First-principles data

Formula; System; Method; Remark; ⁶⁷Zn quadrupolar coupling constant C_Q [MHz]; Electric field gradient asymmetry parameter
underdense amorphous InGaZnO4 of density 4.75 g/cm³; Zn atom (bonded to 3 O at 1.84 to 1.98 Å), no defects, quench #5; r2SCAN meta-GGA; "such values missed their lab check; a learned potential made the glass"; 48.9; 0.67